formula; space group; system; functional; lattice constant a [Å]; lattice constant b [Å]; lattice constant c [Å]; density [g/cm³]; mean distance to the nearest neighbour [Å]; shortest distance from S to its first shell of neighbours [Å]
orthorhombic MgPbS₂; No. 59; uniaxially strained by -1% along [100]; DFT-PBEsol; 3.802; 5.696; 7.996; 5.670; 2.649; 2.579